DFT results

crystal; space group; theory; remark; result; experiment
tetragonal WFe₂O₆; I4₁22, No. 98; PBE; -; "largest atomic moment 3.04 μB; magnetisation 0.00 T; lead of parallel spins over the best other order -477 meV per magnetic atom"; -
monoclinic TiFe₃Na₃O₈; P2/m, No. 10; r²SCAN+U; -; volume 11 Å³/atom; -
triclinic PdTeSe₄; P1̄, No. 2; r²SCAN+rVV10; -; theoretical band gap of a free layer 0.35 eV; -
tetragonal PdMnRb₂F₆; P4/mmm, No. 123; r²SCAN+U; -; volume 16 Å³/atom; -
tetragonal Pd₃RuY₂Si₄; P4̄m2, No. 115; r²SCAN; -; "density 7.06 g/cm³; energy above competing phases 5 meV/atom; cohesive energy 5.52 eV/atom; states at Fermi level 0.37 per eV per atom"; -
CaBe2GeSi; I4mm; PBE; -; volume 16 Å³/atom; -
tetragonal MnNaS₂; I4̄2d, No. 122; a study of an altermagnet's splitting in HSE06 (with r²SCAN's k-mesh correction); from a coarse k-mesh; mean altermagnetic splitting in HSE06 0.040 eV; -
tetragonal Hg₄CaBaP₄; I4̄m2, No. 119; r²SCAN; -; "shear modulus 15 GPa; Young's modulus 39 GPa"; -
monoclinic PbTlCsO₄; P2/m, No. 10; r²SCAN+rVV10; -; magnetic moment 0.0 μB/atom; -
orthorhombic lithium orthothiosilicate (Li₄SiS₄); Pnma, No. 62; r²SCAN; -; "density 1.86 g/cm³; energy above competing phases -32 meV/atom; cohesive energy 3.87 eV/atom"; density 1.864 g/cm³ (orthorhombic, calculated from X-ray cell)
1T-chromium ditelluride; -; r²SCAN; -; volume 27 Å³/atom; -
orthorhombic NpSrLiN₃; Cmcm, No. 63; r²SCAN; -; formation energy -1.2 eV/atom; -